Computed values

4H-SiC in P63mc, As on Si's site next to Ga on Si's site, in its lowest form at each charge / DD-r²SCAN (remark: not checked against measurements) / lowest eigenvalue of the elastic dipole tensor in charge state 0 (positive for lattice expansion): 8.7 eV / middle principal value of the elastic dipole tensor P$_{ij}$ at q = 0 (positive = expands the crystal): 9.0 eV / elastic dipole tensor, max. principal value (q = 0, > 0 for expansion): 9.0 eV
wurtzite AlN in P63mc, Sc on Al's site next to Ti on Al's site, in its lowest form at each charge / DFT (r2SCAN) (remark: not checked against measurements) / lowest principal value of the defect elastic dipole, q = -1, Fermi energy at the valence-band maximum (expansion positive): 2.5 eV / elastic dipole tensor, middle principal component, q = -1, E$_{F}$ at VBM, positive if the defect expands the lattice: 25.6 eV / largest principal elastic dipole component, q = -1, Fermi level referenced to and set at the VBM (positive sign for lattice dilation): 26.4 eV
rutile SnO$_{2}$, Al substitutional on Sn adjacent to a Ga substitutional on Sn, most stable geometry for each charge state / DD-r²SCAN (remark: the pair may not be bound; not checked against measurements) / lowest principal value of the defect elastic dipole, q = -2, Fermi energy at the valence-band maximum (expansion positive): -21.9 eV / elastic dipole tensor, middle principal component, q = -2, E$_{F}$ at VBM, positive if the defect expands the lattice: -13.5 eV / largest principal elastic dipole component, q = -2, Fermi level referenced to and set at the VBM (positive sign for lattice dilation): -12.9 eV
α-Al$_{2}$O$_{3}$, La substitutional on Al, most stable geometry for each charge state / hybrid DFT (HSE06) (remark: not checked against measurements) / lowest eigenvalue of the elastic dipole tensor in charge state 0 (positive for lattice expansion): 18.1 eV / middle principal value of the elastic dipole tensor P$_{ij}$ at q = 0 (positive = expands the crystal): 34.9 eV / elastic dipole tensor, max. principal value (q = 0, > 0 for expansion): 34.9 eV
monoclinic HfO2 in P21/c, C on O's site next to Y on Hf's site, in its lowest form at each charge / hybrid DFT (HSE06) (remark: the supercell may bias an open shell's anisotropy; not checked against measurements) / lowest principal value of the defect elastic dipole, q = +2, Fermi energy at the valence-band maximum (expansion positive): -0.3 eV / elastic dipole tensor, middle principal component, q = +2, E$_{F}$ at VBM, positive if the defect expands the lattice: 11.1 eV / largest principal elastic dipole component, q = +2, Fermi level referenced to and set at the VBM (positive sign for lattice dilation): 13.3 eV
wurtzite ZnO in P63mc, Ag on Zn's site, in its lowest form at each charge / HSEsol (remark: not checked against measurements) / lowest principal value of the defect elastic dipole, q = +1, Fermi energy at the valence-band maximum (expansion positive): 4.7 eV / elastic dipole tensor, middle principal component, q = +1, E$_{F}$ at VBM, positive if the defect expands the lattice: 6.4 eV / largest principal elastic dipole component, q = +1, Fermi level referenced to and set at the VBM (positive sign for lattice dilation): 11.2 eV
MgO in Fm-3m, F on O's site next to Sc on Mg's site, in its lowest form at each charge / hybrid DFT (HSE06) (remark: the supercell may bias an open shell's anisotropy; not checked against measurements) / lowest principal value of the defect elastic dipole, q = +1, Fermi energy at the valence-band maximum (expansion positive): 7.4 eV / elastic dipole tensor, middle principal component, q = +1, E$_{F}$ at VBM, positive if the defect expands the lattice: 7.9 eV / largest principal elastic dipole component, q = +1, Fermi level referenced to and set at the VBM (positive sign for lattice dilation): 10.2 eV
wurtzite BeO, B substitutional on Be adjacent to a B substitutional on Be, most stable geometry for each charge state / hybrid DFT (HSE06) (remark: not checked against measurements) / lowest eigenvalue of the elastic dipole tensor in charge state 0 (positive for lattice expansion): -11.0 eV / middle principal value of the elastic dipole tensor P$_{ij}$ at q = 0 (positive = expands the crystal): -0.2 eV / elastic dipole tensor, max. principal value (q = 0, > 0 for expansion): 21.1 eV